hydroxylated (0001) surface of α-Al2O3 with a bridging OH density of 15.3 nm⁻², surface Al atom (bonded to 6 O; 1.2 Å below the surface's top heavy atom; one of 7 alike) by PBEsol ΔSCF on r2SCAN+rVV10 geometries -> Al 2p3/2 chemical shift referenced to the substrate's own Al 2p3/2 line 0.28 eV